Calculated properties

Na3LuF6 (space group R3) by PBEsol → elastic constant C33 55.25 GPa, elastic constant C44 20.25 GPa, Poisson's ratio (Hill average) 0.298, longitudinal speed of sound in a polycrystal 4.014 km/s, transverse speed of sound in a polycrystal 2.151 km/s, elastic Debye temperature 294.1 K
Tl2H2I3Br (space group Fmm2), under biaxial strain of -1% in the (001) plane by HSE06 → lattice constant a 8.500 Å, lattice constant b 11.19 Å, lattice constant c 11.36 Å, density 5.360 g/cm³, mean distance to the nearest neighbour 2.253 Å, shortest distance from H to its first shell of neighbours 1.522 Å